Calculated properties

N12 gives the Al4Ni5Zr (110) surface (#123) (slab thickness = 4.1 Å) (remark: doubtful: it includes the strain energy of another functional's geometry) a surface energy γ of 1.89 J/m².
r2SCAN+rVV10 predicts that the GaReSi (110) surface (#129) (slab thickness = 11.2 Å) (remark: doubtful: it includes the strain energy of another functional's geometry) has a surface energy γ of 2.44 J/m².